monoclinic O2Zr, (C_{O} + Ti_{Zr}) complex, charge +4, at a 3-fold site of O, C1 symmetry, local vibrational mode: the highest of 2, mainly a stretch of O-C by DFT-r2SCAN (remark: its lab check passed, but had no case like this; the structure may be metastable in r2SCAN) → harmonic vibrational frequency shift on substituting ¹³C for the defect's ¹²C -34.4 cm-1, Δω_harm (¹⁶O → ¹⁸O at an O site 1.26 Å from the defect C) -30.8 cm-1